At the GW (G0W0 from PBE) level, cubic Rb$_{2}$Se shows a theoretical band gap of 3.30 eV.